According to r2SCAN, a Zn atom (bonded to 4 O at 1.94 to 2.01 Å) in InGaZnO4 (amorphous, quench rate = 3 K/ps) (quenched structure 4, no defects) (remark: such values missed their lab check; a learned potential made the glass) has an electric quadrupole interaction constant C_Q(⁶⁷Zn) of 17.6 MHz and a quadrupolar asymmetry parameter η_Q of 0.74.
At the r²SCAN+rVV10 level, an inhibitor layer of hexamethyldisilazane (bound by SiMe3(NHSiMe3) + H* → SiC3H9* + SiC3H11N) on amorphous SiO2 with 4.1 OH per nm² (1.45 nm² cell, 0.7 molecules per nm²) (remark: one patch of a glass that a learned potential made; the slab has a lower form) shows an average Si-O distance in the surface bonds of 1.65 Å, a mean q_B of the largest adsorbed fragment of each molecule of 0.88 e and a change in cell dipole moment relative to the uninhibited surface, positive with the positive end outward of 0.07 e Å.
According to rev-vdW-DF2//r²SCAN+rVV10, the reaction HfCl4 → HfCl3* + Cl* at a full inhibitor layer of ethanethiol (bound by EtSH → C2H5S* + ½ H2; 6.1 per nm²) on bare W(110) slab (simulation cell cross-section 1.48 nm²) (remark: not checked against measurements; a product has no bond to the surface, and might desorb; other bonds change too; the inhibitors move aside, over an unknown barrier) has a reaction energy to the adsorbed products, relative to the separated reactants of -0.86 eV.
At the RPBE//rev-vdW-DF2 level, AlH2–N(CH3)2 bond cleavage in adsorbed AlH2(N(CH3)2), leaving AlH2* and N(CH3)2*, on the Al/Ir-terminated (110) surface of IrAl shows a transition-state energy relative to the gas-phase reactant of -1.54 eV.
At the HISS level, the H-decorated N dangling bond at an Si–N–Si site close to the Si3N4-on-Si(001) interface (a-Si3N4 side of interface 1, d = 0.4 Å) (remark: one site in one model; the defect moves or rebonds away from this site; a lower structure may be missing; not checked against measurements) shows an energy of the passivation reaction with respect to free H2 molecules, for a Fermi level at the center of the Si bandgap (negative values exothermic) of -1.06 eV.
According to ωB97M-V//ωB97X-D3(BJ), the reaction Ni(CO)3(PF3)(g) + e⁻ → Ni(CO)2(PF3)⁻(g) + CO⁺(g) + e⁻ (remark: not checked against measurements) has a thermodynamic threshold energy at 0 K of 14.16 eV.
According to RPBE on r²SCAN geometries, an W atom inserted into amorphous Ta4N5 (relaxed from the largest voids, site-averaged) (remark: not checked against measurements; a learned potential made the glass; the glass settled further at some sites) has a heat of solution relative to bulk W of 1.47 eV.
At the RPBE level, Cr diffusion along the Σ9 (221)[1-10] symmetric tilt grain boundary in fcc Au (remark: the same calculation in r2SCAN missed its lab check; may depend on the cell's width) shows an E_m of the Cr interstitial/interstitialcy along [1-10] of 0.55 eV and an E_m of the Cr interstitial/interstitialcy along [11-4] of 0.55 eV.
At the r2SCAN level, a gadolinium-on-silicon substitution (Gd(Si)) in Si2ON2 (Cmc21, No. 36) shows an unpaired electron count excluding 4f shells at charge +3 of 0.0, an unpaired electron count excluding 4f shells at charge 0 of 1 and an unpaired electron count excluding 4f shells at charge -1 of 0.0.
According to scalar-relativistic ωB97M-V, an isolated pair of neutral Kr and Os atoms (lowest electronic state found, classical scattering by the repulsive part of the potential, by centre-of-mass energy) (remark: not checked against measurements) has a σ_MT(E = 100 eV) of 5.00 Å², a σ_MT(E = 300 eV) of 3.24 Å², a σ_MT(E = 1000 eV) of 1.83 Å² and a σ_MT(E = 3000 eV) of 1.01 Å².
At the r²SCAN ΔSCF on r²SCAN+rVV10 geometries level, a surface Ru atom (bonded to 9 Ru, and to O of the adsorbate; level with the adsorbate-free surface's top heavy atom; one of 2 alike) beside the adsorbed product of the step OMe* → H2C=O* + H* (earlier: OMe is adsorbed alone) on bare Ru(0001) (coverage 0.99 per nm²) (remark: the product may have lower forms) shows a Ru 3d5/2 core-level binding energy relative to E_F (calibrated against one experimental peak) of 279.80 eV, an E_B(Ru 3d5/2) − E_B(substrate Ru 3d5/2) of -0.19 eV, a Ru 3d5/2 BE shift from the substrate line (initial-state part only) of -0.12 eV and a final-state component of the Ru 3d5/2 CLS (referenced to the substrate line) of -0.07 eV.
According to r²SCAN on HSE06 geometries, Mg on Al's site next to a vacancy of Al in alpha-Al2O3 (R-3c) (charge -1, spin 1/2, about C1 symmetry, nucleus: Al with 6 O at 1.82 to 2.03 Å, 1.86 Å from the atom with the most spin) (remark: the ground state is unsure; the isotropic part lacks core polarization) has an isotropic component of the aluminum-27 hyperfine interaction of -18.2 MHz and a ²⁷Al dipolar hyperfine coupling b (A_∥ = a_iso + 2b) of 1.05 MHz.
At the HSE06-D3(BJ) on r²SCAN+rVV10 geometries level, a parallel bilayer of CdBr2 on InSe in AbbA AbC stacking (anion positions in capital letters, lowest plane first, strained to remove the lattice mismatch) (remark: not checked against measurements; sensitive to the layer spacing, which this method didn't relax) shows a ΔE relative to the AbbA BcA configuration of 100.46 meV per unit cell.
At the r²SCAN-D4//ωB97X-D3(BJ) level, the gas-phase ligand exchange Ta(CH3)3Cl2 + BH3 → TaH(CH3)2Cl2 + BH2CH3 (remark: not checked against measurements) shows a molar reaction enthalpy Δ_rH at T = 298 K of -20.9 kJ mol⁻¹.
According to HSE06, near-interface V_Si in a SiO2/Si0.75Ge0.25(001) stack (Si0.75Ge0.25 strained to Si) (0.6 Å into Si0.75Ge0.25 from interface 2, local environment 2 O + 2 Si) (remark: one site in one model; a metastable level; includes a wider rearrangement of the stack; not converged with the cell's size; this method missed its lab check) has a vertical charge transition level above the Si0.75Ge0.25 VBM (charge -1 → -2) of 0.99 eV, a lattice relaxation energy following the vertical -1 → -2 transition of 0.23 eV and a ΔQ between the relaxed geometries of charge states -1 and -2 of 2.7 amu^½ Å.
According to transition-state theory on r²SCAN+rVV10, the reaction HfCpCl3 → Hf(C5H5)Cl2* + Cl* (HfCpCl3 = trichloro(cyclopentadienyl)hafnium) on bare TiN(100) (1.16 nm² cell, gas at 10 Pa) (remark: this method missed its lab check on sticking probabilities) has an Arrhenius activation energy for reaction from the adsorbed state (250 °C) of 0.51 eV, a lg(A/s⁻¹) for the forward reaction of the adsorbed reactant, T = 250 °C of 12.9, a log10(k/s⁻¹) from the adsorbed state at 250 °C of 8.0, a log10 of the back-reaction rate constant in s⁻¹ at 250 °C of 8.5 and a log10 of the site-normalized forward reaction rate in s⁻¹ at 250 °C, treating the reaction as irreversible of 4.1.